First-principles data

r²SCAN predicts that orthorhombic Pr2Pt3Si5 in Ibam, no. 72 has an interband contribution to ε_2 at 3 eV of 15 and an interband contribution to ε_2 at 5 eV of 9.4.
r²SCAN predicts that trigonal In2SiF6 in P-3m1, no. 164 has a theoretical smallest direct band-gap energy E_g,dir of 4.31 eV.